Computed values

Al2 Ga1 N4 Sc1 (space group Cm), +2.4% biaxial strain in the (010) plane by DFT-PBE -> computed direct band gap 2.861 eV
B2 N1 P1 (space group R3m), +0.8% uniaxial strain along [0001] by GFN1-xTB (tight binding) (remark: without LO-TO splitting) -> highest phonon wavenumber at q = 0 (without LO–TO splitting) 938 cm-1
Al3 Cu4 Ru3 (space group Pm), at 10 GPa by DFT (LDA) -> density of electronic states g(E) within roughly 0.2 eV on either side of the Fermi level 0.502 states/eV per atom
C1 O5 P2 (space group Imm2) by PBE+D3(BJ) -> ρ 2.726 g cm⁻³, average nearest-neighbor distance 1.501 angstrom, cell parameter a 2.729 angstrom, unit cell dimension b 4.893 angstrom, c-axis lattice parameter 14.04 angstrom, P-site bond distance averaged over the first neighbor shell 2.098 angstrom
Ga4 N1 P3 (space group P-4m2), +6.75% shear strain between [100] and [001] by rev-vdW-DF2 -> CBM effective mass 0.07 m_0
ordered HgSe0.5Te0.5 (space group P3m1) by Stillinger-Weber (force field) -> lowest optical-branch frequency at the BZ center (negative for an imaginary mode) 41.24 cm-1
Nb1 Se1 Te1 (space group P-3m1) by PBE+D3(BJ) -> total energy with respect to the P-6m2 configuration with 30% unlike-atom pairs -2.784 meV/atom
Cu2BiSbO4 (space group P21/m) by PBE+D3(BJ) -> CBM effective mass 0.85 m_0
Li7 Mg1 (space group P-6m2), +1.6% biaxial strain in the (0001) plane by DFT (LDA) (remark: doubtful: the k-mesh, or the interpolation on it, may be too coarse) -> total energy per atom referenced to zero strain 0.972 meV/atom, ⟨σ∥⟩ (tension positive) 0.597 GPa
Ge1 S3 Sn2 (space group P-3m1) by DFT-PBEsol -> ΔEf -0.40 eV atom⁻¹
Cu2 Th1 (space group P6/mmm) by DFT-r2SCAN -> density of electronic states g(E) within roughly 0.2 eV on either side of the Fermi level 0.648 states/eV per atom, avg. Fermi velocity vF 4.361 10⁵ m/s
Sr3HfTi2O9 (space group P4/mmm), at 16 GPa by r²SCAN0 -> computed energy gap 4.53 eV